Calculated properties

When gaseous AlMeBr (name: bromo(methyl)aluminium) is calculated with binary-encounter-Bethe (BEB) theory on G0W0 levels//ωB97X-D3(BJ) (remark: not checked against measurements), the total electron-impact ionization cross section at 10 eV is 0.333 Å², the total electron-impact ionization cross section at 12 eV is 1.06 Å², the total electron-impact ionization cross section at 15 eV is 2.82 Å², the total electron-impact ionization cross section at 20 eV is 5.71 Å², the total electron-impact ionization cross section at 30 eV is 9.07 Å² and the total electron-impact ionization cross section at 50 eV is 11.1 Å².